Simulation summary

* cinnabar (HgS) in P3₂21: LDA+SOC (remark: doubtful: it includes the strain energy of another functional's geometry) formation energy -0.23 eV per atom; vs expt.: formation enthalpy -13.9 kcal/mol, or -0.301 eV/atom (cinnabar, red form)
* Sn₄HgS₂Te₃ in I4/mmm: GGA-PBEsol formation energy -0.28 eV per atom